| Compound | Case | Theory | Remark | Result |
|---|---|---|---|---|
| amorphous In-Ga-Zn oxide (In:Ga:Zn = 4:2:3) | metal with a share of the trapped electrons at an O vacancy holding one H (charge -1; with two electrons trapped on metals) | LAK ΔSCF on r2SCAN geometries | not checked against measurements; a learned potential made the glass; without the cell's charged background, about 0.2 eV higher per unit of positive charge; most sites may ionize in a larger cell; most sites are probably less stable than at charge +1 | site-averaged Zn 2p CLS (4 Zn sites, site BE minus mean Zn BE in the defect-free film) -0.18 eV; Zn 2p XPS binding-energy shift from the element's average in the defect-free film (lowest of 4 sites occupied by Zn) -0.39 eV; ΔBE(Zn 2p) relative to the Zn mean in the defect-free film (max of 4 Zn sites) 0.12 eV |
| organosilicate glass (SiCOH) with one methyl group to each Si (modelled as Si22C22O33H66) | one H2 molecule, at one cell's lowest site, centred 2.7 Å from the nearest atom of the undisturbed glass, closest contact H to H 2.54 Å, at rest | r2SCAN+rVV10 | the glass is a bond-switching model | net molecular charge (Bader) 0.00 e; bond length of the molecule 0.746 angstrom; largest single-atom displacement of the glass network 0.06 angstrom; strain energy of the glass network 0.00 eV |
| amorphous Si3N4 with 4.3 NH2 and 4.3 NH per nm² | reaction N-H* + Mo(NMe2)4 → N-Mo(NMe2)3* + HNMe2 (Mo(NMe2)4 = tetrakis(dimethylamido)molybdenum), 1.16 nm² cell | r2SCAN+rVV10 | not checked against measurements; its edge-sharing tetrahedra may be unusually reactive; one patch of a glass that a learned potential made; the slab has a lower form | energy of the separated products relative to the separated reactants -0.39 eV |
| Ru(0001) (clean surface) | reaction TaCl5 → TaCl4* + Cl* at a full inhibitor layer of aniline (bound by aniline → C6H6N* + ½ H2; 1.9 per nm²), less one molecule per cell,, in-plane cell area 1.57 nm², pressure of the gas 10 Pa | transition-state theory on rev-vdW-DF2//r2SCAN+rVV10 | not checked against measurements; the product can fall back, so it assumes a further step that takes 1 s; with estimated vibrations | base-10 logarithm of the per-site net rate in s⁻¹ at 250 °C, assuming no competing reactions 4.0; base-10 logarithm of the per-site net rate in s⁻¹ at 400 °C, assuming no competing reactions 3.7; base-10 logarithm of the per-site net rate in s⁻¹ at 550 °C, assuming no competing reactions 3.2 |